Calculated properties

## D019 Ti3Sn, substitutional niobium impurity at the tin site (Nb_Sn), 1 of 6 replaced
DFT (PBEsol) results
density of states within about 0.4 eV of the Fermi energy: 1.220 states/eV per atom

## SrIn2O4 (strontium indium oxide) (Fd-3m), substitutional sulfur impurity at the oxygen site (S_O), 1 of 16 replaced
DD-r²SCANH results
theoretical largest Eg near the Fermi energy: 3.833 eV
theoretical HOMO-LUMO gap: 3.833 eV
lab value: undoped SrIn2O4 (tunnel structure, Pnma): band gap = 3.6 eV

## MgPbSnS3 (P3m1), (11-20) facet, 7.9 Å thick film
DFT (PBEsol) results
CBM depth below vacuum: 3.42 eV

## MgAl2Se4, substitutional germanium impurity at the aluminum site (Ge_Al) in a sheet, 1 of 8 replaced
HISS results
remark: doubtful
E_vac − EF: 4.71 eV

## AgCu4Sn (F-43m), neutral missing silver atom (v_Ag), relative to the pure elements, supercell of 24 atoms
MS-PBEl results
remark: doubtful: it includes the strain energy of another functional's geometry
formation energy: 0.90 eV

## CaC2-type yttrium dicarbide, (001) facet, 15.4 Å thick film
DFT (PBEsol) results
E_vac − EF: 4.49 eV

## AgCoCl3 (Cmc21), ultrathin sheet, 2 layers thick
HSE06+D3 results
remark: not the ground state
cleavage energy Ecl: 0.16 J m⁻²

## HfPdNiAl (P63mc), (10-10) surface, 10.8 Å film
HSE06 hybrid DFT results
E_vac − EF: 3.79 eV

## MoCoGe (Pnma)
HSE06 hybrid DFT results
remark: doubtful: it includes the strain energy of another functional's geometry
ΔEf: 0.07 eV per atom

## Ti5Rh4Pt (P4/mmm)
r²SCAN+D3(BJ) results
remark: doubtful: it includes the strain energy of another functional's geometry
ΔEf: -0.83 eV per atom

## FrOsF6 (R-3)
DD-r²SCANH results
theoretical largest Eg near the Fermi energy: 7.155 eV
theoretical HOMO-LUMO gap: 7.155 eV
highest spin moment of any atom: 1.845 Bohr magnetons

## Zr2NiSi2 (C2/m), (010) surface, 3.9 Å film
DFT-LDA results
density of states within about 0.2 eV of the Fermi energy: 0.765 states/eV per atom